We ran harmonic transition-state theory on RPBE//rev-vdW-DF2 on the reaction AlF2* → AlF* + F* on Mo(111) and found that its log10 of the forward rate constant in s⁻¹ at 200 °C is 8.5, its log10 of the forward rate constant in s⁻¹ at 300 °C is 9.4, its log10 of the forward rate constant in s⁻¹ at 400 °C is 10.0 and its lg(k_rev/s⁻¹) at 300 °C, site-normalised, unit coverages is 10.9.
We ran harmonic transition-state theory on RPBE//rev-vdW-DF2 on the CH3C(CH)CHC(C)CH2* + O* → CH3C(C)CHC(C)CH2* + OH* step on the (10-15) surface of Ru (remark: a much lower path may exist) and found that its log10 k_fwd (s⁻¹ per site, unit coverages) at 200 °C is -10.0, its log10 k_fwd (s⁻¹ per site, unit coverages) at 300 °C is -6.0, its log10 k_fwd (s⁻¹ per site, unit coverages) at 400 °C is -3.1 and its lg(k_rev/s⁻¹) at 300 °C, site-normalised, unit coverages is -9.4.